HSE06 hybrid DFT predicts that Li6O2Te (#62) has a theoretical VBM–CBM gap of 4.55 eV.

r2SCAN meta-GGA predicts that Ti5In2B8 (#164) has a theoretical VBM–CBM gap of 0.00 eV.

HSE06 hybrid DFT predicts that CuInTeS (#24) has a theoretical VBM–CBM gap of 0.81 eV.

HSE06 hybrid DFT predicts that Ta2Te2O11 (C2/c) has a theoretical VBM–CBM gap of 2.96 eV.

HSE06 hybrid DFT gives CuZn2AlSe4 (#121) a theoretical VBM–CBM gap of 2.30 eV.

HSE06 hybrid DFT gives K3Nb3O6(BO3)2 (#26) a theoretical VBM–CBM gap of 3.90 eV.

HSE06 hybrid DFT predicts that potassium sulphide (#62) has a theoretical VBM–CBM gap of 3.44 eV.

HSE06 hybrid DFT predicts that Li2Mg2W2O9 (P3c1) has a theoretical VBM–CBM gap of 5.08 eV.

HSEsol gives PbLu15W7TcO48 (#1) a theoretical VBM–CBM gap of 1.90 eV.

HSE06 hybrid DFT gives Na3Bi2O6 (#5) a theoretical VBM–CBM gap of 1.28 eV.

HSE06 hybrid DFT gives K12Mg11AlTe12SCl11 (#1) a theoretical VBM–CBM gap of 3.37 eV.

HSE06 hybrid DFT gives RbGa3O5 (Pna21) a theoretical VBM–CBM gap of 3.98 eV.

evGW0 predicts that BiTa6O10(AsO4)5 (P-4) has a theoretical VBM–CBM gap of 3.75 eV.

HSE06 hybrid DFT predicts that Lu3Bi(BO3)4 (#146) has a theoretical VBM–CBM gap of 5.50 eV.

HSE06 hybrid DFT gives SrPtO3 (#62) a theoretical VBM–CBM gap of 1.73 eV.

r2SCAN meta-GGA gives Hf2ZnGeSi2Se (#129) a theoretical VBM–CBM gap of 0.00 eV.